Task: estimate the transition-state theory on PBEsol result for a single Ni adatom on Zn(0001) (remark: the same calculation in r2SCAN+rVV10 missed its lab check on barriers; the adatom is partly embedded, or the surface buckles under it; the prefactor is assumed, and may be tenfold off).
Answer: exchange frequency per pathway with a surface atom at 25 °C 19000 s⁻¹, exchange frequency per pathway with a surface atom at 100 °C 1.2e+06 s⁻¹, exchange frequency per pathway with a surface atom at 250 °C 1.5e+08 s⁻¹ and exchange frequency per pathway with a surface atom at 400 °C 2.4e+09 s⁻¹

Task: estimate the transition-state theory on RPBE result for an isolated Mo adatom on Co(0001) whose top layer contains Ag at a fraction of 1/4 (remark: not checked against measurements; functionals disagree on its spin; the added element's arrangement is assumed; the prefactor is assumed, and may be tenfold off).
Answer: exchange frequency per pathway with a surface atom at 25 °C 8.6e-09 s⁻¹, exchange frequency per pathway with a surface atom at 100 °C 0.00014 s⁻¹, exchange frequency per pathway with a surface atom at 250 °C 8.3 s⁻¹ and exchange frequency per pathway with a surface atom at 400 °C 3700 s⁻¹